| Formula | System | Method | Remark | Result |
|---|---|---|---|---|
| amorphous HfO2 with 6.7 F per nm² | ligand transfer F* + SiBr4 → Br* + SiFBr3, which hands Br to a top Hf atom (originally bonded to 5 F and 1 O), 1.19 nm² cell | transition-state theory on ωB97M-V//r2SCAN+rVV10 | r2SCAN+rVV10 missed its lab check on barriers; a higher saddle may lie on the way; one patch of a glass that a learned potential made; the barrier may be largely the molecule's release from another site; the surface is metastable, as it has a lower form | log10 of the rate of crossing the barrier in s⁻¹ (from the gas at 1 Torr, per free site, 150 °C) -1.5; log10 of the rate of crossing the barrier in s⁻¹ (from the gas at 1 Torr, per free site, 250 °C) -1.3; log10 of the rate of crossing the barrier in s⁻¹ (from the gas at 1 Torr, per free site, 350 °C) -1.1; log10 of the rate constant of crossing the barrier in s⁻¹ (from the adsorbed state, 150 °C) 1.4; log10 of the rate constant of crossing the barrier in s⁻¹ (from the adsorbed state, 250 °C) 3.3; log10 of the rate constant of crossing the barrier in s⁻¹ (from the adsorbed state, 350 °C) 4.6 |
| amorphous SiO2 with 4.1 Si-CH3 per nm² | etch step (*O)2Si(CH3)2 + HF(g) → (*O)SiF(CH3)2 + *OH (HF breaking the Si-O back bond), at the Si that starts bonded to O at 1.64, O at 1.65, C at 1.84 and C at 1.85 Å, whose 1.65 Å bond breaks, 1.45 nm² cell | transition-state theory on HSE06-D3(BJ)//r2SCAN+rVV10 | r2SCAN+rVV10 missed its lab check on barriers; may include the release of crowding strain; one patch of a glass that a learned potential made; one site of one small amorphous model | log10 of the rate of crossing the barrier in s⁻¹ (from the gas at 1 Torr, per free site, 25 °C) -14.9; log10 of the rate of crossing the barrier in s⁻¹ (from the gas at 1 Torr, per free site, 250 °C) -7.5; log10 of the rate of crossing the barrier in s⁻¹ (from the gas at 1 Torr, per free site, 600 °C) -3.4; log10 of the rate constant of crossing the barrier in s⁻¹ (from the adsorbed state, 25 °C) -11.8; log10 of the rate constant of crossing the barrier in s⁻¹ (from the adsorbed state, 250 °C) -1.8; log10 of the rate constant of crossing the barrier in s⁻¹ (from the adsorbed state, 600 °C) 3.5 |